Simulation summary

Within r2SCAN+rVV10, BH₃/m-HfO₂(1̄11) (clean surface) (coverage 0.76 per nm², intact) is found to have an energy cost of deforming the surface to its adsorbed geometry of 0.41 eV, a deformation energy of the adsorbate of 1.35 eV, an adsorbate-slab interaction energy, excluding deformation energies of -4.16 eV, an adsorption energy contribution from nonlocal vdW correlation of -0.18 eV, an adsorption-induced change in zero-point energy of 0.17 eV and a highest normal-mode wavenumber of the adsorbate in the harmonic approximation of 2559 cm⁻¹.